Simulation summary

r2SCAN+rVV10 predicts that acetic acid adsorbed on amorphous Al2O3 with 7.2 F per nm² (molecular adsorption, coverage 0.90 nm⁻²) (remark: one small patch, and a learned potential made the glass; the surface is metastable, as it has a lower form) has a deformation energy of the surface of 0.61 eV, a deformation energy of the adsorbate of 0.28 eV, an interaction energy of the deformed adsorbate and surface of -2.75 eV and a nonlocal dispersion term of the adsorption energy of -0.18 eV.

r2SCAN+rVV10 gives SiH2(NEt2)2 adsorbed on bare monoclinic HfO2(-111) (molecular adsorption, coverage 0.57 nm⁻²) a deformation energy of the surface of 0.82 eV, a deformation energy of the adsorbate of 1.79 eV, an interaction energy of the deformed adsorbate and surface of -4.73 eV and a nonlocal dispersion term of the adsorption energy of -0.90 eV.

r2SCAN+rVV10 predicts that RuO4 adsorbed on hydroxylated hexagonal La2O3(0001), with 10.0 OH per nm² (coverage 0.83 per nm², intact) (remark: one of several forms of this termination; the surface is metastable, as it has a lower form) has a deformation energy of the surface of 1.75 eV, a deformation energy of the adsorbate of 0.32 eV, an interaction energy of the deformed adsorbate and surface of -3.39 eV, a nonlocal dispersion term of the adsorption energy of -0.38 eV, a zero-point energy change on adsorption of -0.01 eV and a highest harmonic wavenumber of the adsorbate of 945 cm-1.

r2SCAN+rVV10 predicts that CH3F adsorbed on bare W(110) (coverage 0.88 per nm², intact) has a deformation energy of the surface of 0.04 eV, a deformation energy of the adsorbate of 0.03 eV, an interaction energy of the deformed adsorbate and surface of -0.55 eV, a nonlocal dispersion term of the adsorption energy of -0.19 eV, a zero-point energy change on adsorption of 0.03 eV and a highest harmonic wavenumber of the adsorbate of 3162 cm-1.